First-principles data

CrSBr (No. 59) (transition: either) was studied in HSE06 fit to orders, Monte Carlo, where its ordering temperature by the fit to orders in HSE06 equals 141 K.